[LAK on r²SCAN geometries] GaSb (space group F-43m) doped with 2.7×10²⁰ cm⁻³ Si occupying 1.56% of the Sb sublattice, neutral dopants in a periodic supercell, lattice constants fixed at the undoped r2SCAN+rVV10 values, without SOC (remark: not checked against measurements): host-core-aligned shift of the valence band maximum (VBM) with doping = 0.026 eV, remaining spectral weight at the top of the valence band = 100 %, Si share of the VB edge = 0.8 %, doping-induced conduction band edge shift (aligned at the host cores) = 0.021 eV, spectral weight retained by the conduction band edge = 99 %, Si contribution to the conduction band minimum = 0.5 %
[rev-vdW-DF2] loss of one H from BH₂OC(CF₃)(CHC(CF₃)(O))* to form BHOC(CF₃)(CHC(CF₃)(O))* and H* on rhodium (100) (remark: this method missed its lab check; a lower, chelated state may have been missed): intrinsic activation energy of the surface step, from the adsorbed reactant = 0.01 eV
[DD-r²SCAN] wurtzite GaN (space group P63mc), Al on Ga's site next to interstitial H, net spin 1 μB at charge 0 and 0 μB at charge -1 (remark: one charge is never the lowest (negative U); the pair isn't bound at some charges; from an extrapolated curve; such barriers missed their lab check, and real ones can be far lower): Eb,p (classical, CC diagram, q = -1 before capture) = 0.62 eV
[harmonic transition-state theory on optB88-vdW//rev-vdW-DF2] the reaction CH3NH2* → CH3NH* + H* on Pt(111) (remark: the same calculation in rev-vdW-DF2 missed its lab check on barriers): log10 of the forward rate constant in s⁻¹ at 200 °C = 1.1, log10 of the forward rate constant in s⁻¹ at 300 °C = 3.2, log10 of the forward rate constant in s⁻¹ at 400 °C = 4.7, log10(k_rev/s⁻¹) at 300 °C, per site at unit coverages = 7.8, log10 of the reactive sticking coefficient at 300 °C = -1.7
[LAK on r²SCAN geometries] a-Ga-Zn-O (cation ratio Ga:Zn = 5:1), O atom (bonded to 2 Ga and 1 Zn at 1.83 to 1.94 Å), quenched sample no. 7, free of defects (remark: such values missed their lab check; a learned potential made the glass): nuclear quadrupole coupling constant C_Q of ¹⁷O = 6.16 MHz
[r²SCAN on HSE06 geometries] alpha-aluminum(III) oxide, tantalum atom occupying an aluminum lattice site (Ta_{Al}), charge +1, spin 1/2, about C1 symmetry, nucleus: Ta with 6 O at 1.91 to 2.09 Å, part of the defect and with the most spin: N↑ − N↓ in the atom's Voronoi cell = 0.713 electrons
[PBEsol ΔSCF on r²SCAN geometries] 4H-carborundum, gallium atom occupying a silicon lattice site complexed with fluorine in an interstitial position (Ga_{Si}–Fᵢ), 4H polytype, charge 0, on the Si site with 4 C at 1.89 to 1.90 Å, atom: Ga with 1 F at 1.83 Å, 3 C at 1.91 to 1.96 Å and 1 Si at 2.64 Å, part of the defect (remark: such values missed their lab check, which had only other elements): Ga 2p BE shift referenced to the gallium-on-silicon defect with charge -1 = 1.12 eV
[HISS] rutile germanium(IV) oxide, silver atom occupying a germanium lattice site (Ag_{Ge}), N↑ − N↓ equivalent to 1 μB at q = 0 and 2 μB at q = -1 (remark: such values missed their lab check): emission bandwidth at 0 K for electron capture by a center of charge 0 = 0.69 eV, emission FWHM at 0 K for hole capture in charge state -1 = 0.61 eV
[r²SCAN molecular dynamics] S/Cu(111) at a coverage of 18.2 atoms/nm², recoil ejection of S from the surface, 5.235 eV primary knock-on atom S in the topmost position, 3 S–Cu bonds to the slab, directed along the normal toward vacuum, 0.66 nm² cell, 0 K, one simulation: local moment μ_S (within atomic spheres, t = 9.6 fs) = 0.00 μB, local moment μ_S (within atomic spheres, t = 21.47 fs) = 0.47 μB, local moment μ_S (within atomic spheres, t = 37.21 fs) = 0.73 μB, local moment μ_S (within atomic spheres, t = 54.62 fs) = 0.89 μB, local moment μ_S (within atomic spheres, t = 84.21 fs) = 1.02 μB, local moment μ_S (within atomic spheres, t = 122.43 fs) = 1.07 μB
[r²SCAN on r²SCAN+rVV10 geometries] γ-InSe (R3m) with 2 % of the In atoms substituted by Cd, i.e. 3.4×10²⁰ Cd per cm³, bulk layered crystal, periodic neutral dopants, site beside 3 Se and 1 In (upper half of its layer, along z), undoped r2SCAN+rVV10 lattice, site symmetry 3m, no SOC (remark: not checked against measurements; another form is close in energy, and other methods may prefer it): EV − EF = 0.226 eV, conduction band edge energy measured from the Fermi level = 1.028 eV
[PBEsol on HSE06 geometries] monoclinic hafnium(IV) oxide (space group No. 14), aluminum atom occupying a hafnium lattice site complexed with an indium atom occupying a hafnium lattice site (Al_{Hf}–In_{Hf}), charge -1, spin 1/2, about C1 symmetry, nucleus: Al with 6 O at 1.84 to 2.18 Å, part of the defect, 1.87 Å from the atom with the most spin (remark: this charge is never the stable one): ²⁷Al quadrupolar coupling constant = -4.54 MHz, N↑ − N↓ in the atom's Voronoi cell = -0.004 electrons
[ωB97X-D3(BJ)] intermediate in the gas-phase exchange of ligands between Rh(CH₂CHCH₂)₃ and TiCl₄ to give Rh(CH₂CHCH₂)₂Cl and Ti(CH₂CHCH₂)Cl₃, singlet state, after bond formation but before bond cleavage: Rh–C distance (bond broken in the reaction) = 2.30 angstrom, MBO(Rh–C) for the bond broken during the reaction = 0.81, Ti–Cl distance (bond broken in the reaction) = 2.38 angstrom, MBO(Ti–Cl) for the bond broken during the reaction = 0.68, Rh–Cl separation for the bond created by the reaction = 2.49 angstrom, Mayer bond order of the Rh–Cl bond formed in the reaction = 0.45